According to DFT-r2SCAN, Zn<sub>11</sub>Sn [I4<sub>1</sub>/amd, no. 141] has an electrons per atom (filled shells, Zn 3d) of 10, a band centre from the Fermi level (filled shells, Zn 3d) of -7.91 eV, an electrons per atom (filled shells, Sn 5s) of 2.0, a band centre from the Fermi level (filled shells, Sn 5s) of -7.04 eV, an electrons per atom (filled shells, Sn 5p) of 3.1 and a band centre from the Fermi level (filled shells, Sn 5p) of -3.66 eV.
According to DFT-r2SCAN, PdCr<sub>2</sub>S<sub>4</sub> [Fd-3m, no. 227] has a volume of 17.7 Å³ per atom.